Calculated properties

Q: What does HSE06+D3 give for monoclinic HgTeSeS [No. 12] (remark: doubtful: the cell and its end members may not have kept one structure)?
A: The energy of mixing from HgTeSe2 and HgTeS2 in the C2/m structure is 3.722 meV/atom.